r²SCAN+U predicts that Cu₂OsTaO₆ (space group R3̄) has a largest atomic magnetic moment of 1.19 μ_B, a volume magnetization μ0M of 0.00 T, an abs((N_↑ − N_↓)/(N_↑ + N_↓)) at EF of 0.00 % and a FM stabilisation energy against the most favourable competing order of -103.7 meV per magnetic atom.